First-principles data

Compound & Space group & Case & Functional & Volume per atom [Å³/atom] \\
\hline
tetragonal ordered Sc₀.₆In₀.₄N & I4/mmm & +1% isotropic strain within the (001) plane & DFT-PBEsol & 11.9 \\